First-principles data

Calculations on Au1 Ba2 N1 (space group Cmcm, no. 63) (+1% biaxial strain parallel to (001)) with DFT (r2SCAN) yield a lattice constant a of 3.913 Å, a b lattice parameter of 20.19 Å, a c of 5.608 Å, a crystal density of 7.282 g cm⁻³, a mean NN distance of 2.865 Å and a d_min(N–first shell) of 2.725 Å.